Computed values

Q: What does HSE06+D3 give for AlAsSiSe in P3m1 ([11-20] axis strained by +2%, remaining dimensions unchanged) (remark: without LO-TO splitting)?
A: The top optical phonon is 501 cm⁻¹.